{"formula": "bare ruthenium (0001) substrate", "case": "band of the C-O stretch of CO bonded to Ru (mixed with the C-O stretch of CO bonded to W; one mode per cell) at the reacting site after the step W(CO)6 → W(CO)5* + CO*, lateral cell size 1.0 nm²", "xc": "GGA-PBEsol", "remark": "the product may have lower forms", "mean internuclear distance r of the bonds taking part in the stretch [Å]": 1.159}
{"formula": "In-Ga-O in the amorphous phase (In:Ga at. ratio 1:2)", "case": "Ga atom (bonded to 4 O; 3.25 Å from the defect) at interstitial H (charge -1; as a hydroxyl; nearest metals Ga at 2.5 Å, In at 2.7 Å, Ga at 3.1 Å, In at 3.2 Å and Ga at 3.2 Å)", "xc": "HSE06 on r2SCAN geometries", "remark": "such values missed their lab check; a learned potential made the glass; the structure isn't a minimum in HSE06; metals trap two of the electrons, and in HSE06 such forms are almost never as stable as charge +1; includes a lasting rearrangement of the glass; the sign means little, as η is near 1", "C_Q(⁷¹Ga) [MHz]": -13.4}
{"formula": "Be-doped layered hexagonal ZnO (8.33% of cation sites, layers held flat)", "case": "epitaxially strained to the (0001) plane of the wurtzite phase at 0% biaxial strain, single Zn₄₄Be₄O₄₈ SQS", "xc": "DFT-LDA", "remark": "not checked against measurements", "lattice constant a [Å]": 3.141, "unit-cell parameter c [Å]": 4.913}
{"formula": "clean silicon (111) surface with its 2×2 adatom–rest-atom reconstruction", "case": "O atom (in C5H7O2; bonded to C, and to Si of the surface; one of 2 alike) of reacted acetylacetone (enol) (split into C5H7O2 (on Si) and H (on Si)), 0.65 nm⁻² coverage", "xc": "r2SCAN+rVV10", "remark": "the real surface's full reconstruction is left out; other products may be lower", "O-C bond distance [Å]": 1.31, "distance from adsorbate O to the bonded surface Si atom [Å]": 1.74, "height h above the top non-H atom of the adsorbate-free slab [Å]": 1.4}
{"formula": "bare MgO(100) slab", "case": "one impact of a neutral 15 eV Ar atom, normal incidence, on a line 1.09 Å from O and 1.11 Å from Mg, both at the top, slab at 0 K, depth measured down from the highest host atom, negative above it", "xc": "r2SCAN molecular dynamics", "remark": "the total energy wasn't well conserved; one trajectory, not a mean", "ΔPE at 207.8 fs [eV]": 5.52}
{"formula": "SiO₂ (amorphous, surface OH: 4.1 nm⁻²)", "case": "band of the antisymmetric C-H stretch of CH3 bonded to C (2 modes per cell) at the reacting site after the step O-H* + O-Si(nPr)Cl2* → (O)2Si(nPr)Cl* + HCl (earlier: Si(nPr)Cl3 binds at O-H and loses Cl as HCl), lateral cell size 1.5 nm²", "xc": "GGA-PBEsol", "remark": "one small patch, and a learned potential made the glass; the product may have lower forms", "mean internuclear distance r of the bonds taking part in the stretch [Å]": 1.103}
{"formula": "a C dangling bond (backed by three Si) near the interface of SiO2 on the polar faces of 4H-SiC", "case": "0.8 Å into the 4H-SiC from interface 2, the C face, (000-1), of 4H-SiC against SiO2, total charge -1, reaction: C-H + H in a bond of the channel → bare C + H2", "xc": "r2SCAN meta-GGA", "remark": "one path at one site in one model; the bonds that change differ from those named; more than one step, with one saddle converged; only one step of a longer route, starting from an intermediate; the bond breaks after this top; the same calculation in HSE06 missed its lab check", "energy of the transition state relative to the neutral dangling bond alone, H2 in the gas and an electron at the conduction edge of 4H-SiC [eV]": 0.83}
{"formula": "tetragonal SrTiO₃", "sg": "No. 140", "case": "Os_Ti center, charge -1, spin 1/2, about C4h symmetry, nucleus: O with 1 Ti at 1.90 Å, 1 Os at 1.99 Å and 2 Sr at 2.70 Å, 1.99 Å from the atom with the most spin, mean of 4 alike", "xc": "HSE06 hybrid DFT", "remark": "some of the distortion may be the host's own", "¹⁷O Fermi contact term [MHz]": -0.90, "electron–nuclear dipolar coupling constant T for ¹⁷O (A∥ = A_iso + 2T) [MHz]": -6.76, "nuclear quadrupole coupling constant of ¹⁷O [MHz]": -3.13, "η": 0.19, "spin-up minus spin-down electron count in the atom's Voronoi cell [electrons]": 0.058, "N_p↑ − N_p↓ in the atom's PAW sphere [electrons]": 0.032}
{"formula": "surface reaction C₂H₂(a) → 2 CH(a) on Si-terminated Mo₃Si (110) precovered with 17.7 Si per square nanometre", "case": "simulation cell of 1.35 nm² in the surface plane", "xc": "RPBE//rev-vdW-DF2", "remark": "not checked against measurements; the surface itself rearranges; an adsorbed state may be short-lived; the search may have missed a lower arrangement of the layer", "ΔE_rxn (species adsorbed separately) [eV]": -0.36}
{"formula": "reaction Ni(Me-amd)2* + H* → Ni(Me-amd)* + HMe-amd* on Ni/Si-terminated NiSi(111) precovered with 2.6 H per nm²", "case": "1.54 nm² cell, HMe-amd: N,N'-dimethylacetamidine, Me-amd: N,N'-dimethylacetamidinate", "xc": "optB88-vdW//rev-vdW-DF2", "remark": "the same calculation in rev-vdW-DF2 missed its lab check on clean surfaces' barriers; the layer rearranges into a higher form than its reference, and a lower one may exist", "activation energy E_a (reference: reactants adsorbed separately) [eV]": 1.25}
{"formula": "monoclinic HfO2", "sg": "P21/c", "case": "Nb on Hf's site next to S on O's site, charge 0, spin 1/2, on the O site with 3 Hf at a mean 2.08 Å, about C1 symmetry, nucleus: O with 1 Nb at 2.11 Å and 3 Hf at 2.15 to 2.24 Å, 2.11 Å from the atom with the most spin, the lower in isotropic coupling's size of 2 such", "xc": "r2SCAN on HSE06 geometries", "remark": "in a test radical the isotropic part was over 25% off the all-electron value", "¹⁷O Fermi contact term [MHz]": -2.66, "electron–nuclear dipolar coupling constant T for ¹⁷O (A∥ = A_iso + 2T) [MHz]": -3.00}
{"formula": "a-InGaZnO₄ (low density, 5.24 g/cc)", "case": "Zn atom (neighbours O at 1.99, 2.00 and 2.03 Å; H at 1.73 Å; nearest metal Zn at 2.73 Å; 1.73 Å from the defect) at an O vacancy with one H 2.3 Å away (charge +1; as H on metal; the missing O was bonded to 1 In, 1 Ga and 1 Zn; the metals nearest to the vacant site are In at 2.1 Å, Zn at 2.4 Å, Ga at 3.3 Å, In at 3.5 Å and Zn at 3.7 Å)", "xc": "HSE06 on r2SCAN geometries", "remark": "such values missed their lab check; a learned potential made the glass; includes a lasting rearrangement of the glass", "electric quadrupole interaction constant C_Q(⁶⁷Zn) [MHz]": 14.4, "quadrupole asymmetry parameter η": 0.89}